DFT results

crystal  space group  system  functional  result  lab value
sodium sulfide  No. 15  -  r²SCAN  net moment 0.00 μB per atom  -
LiFeTcO4  Imma  -  HSE  net moment 1.14 μB per atom  -
PbCu2O3  C2/c  -  a test of r2SCAN's magnetic order (no splitting calculated)  mean altermagnetic splitting in HSE06 0.000 eV  -
lanthanum nickel carbide  No. 63  -  r²SCAN  density 6.64 g/cm³; cohesive energy 6.30 eV/atom; states at Fermi level 0.46 per eV per atom  -
perovskite potassium nickel trifluoride  No. 221  transition: Néel  r2SCAN+rVV10 fit to orders, Monte Carlo  Néel temperature by the fit to orders 318 K  Néel temperature = 245 K (perovskite)
cesium magnesium tantalum oxide CsMgTaO4  No. 82  -  r²SCAN  energy of formation -2.83 eV per atom  -
RbBaGaThTe5  No. 36  -  HSE06, on r2SCAN+rVV10's cells  slope of the HSE06 band gap with pressure -30 meV per GPa; HSE06 gap's slope with the logarithm of the volume 0.65 eV  -
iron rhodium nitride Fe6Rh2N  No. 99  -  r²SCAN  net moment 0.00 μB per atom  -
Ra2VO3F3  No. 8  -  r²SCAN  computed band gap 3.67 eV  -
Zr3Te  I-4  -  r²SCAN  volume 23.0 Å³ per atom  -
fcc thorium  -  (111) surface  r²SCAN  work function 3.52 eV  Th (Fm-3m): work function = 3.47 eV (mean of literature values)
aluminum rhenium oxide AlRe2O6  No. 14  -  r²SCAN  density 8.95 g/cm³; energy above competing phases 55 meV/atom; cohesive energy 6.05 eV/atom; states at Fermi level 0.33 per eV per atom  -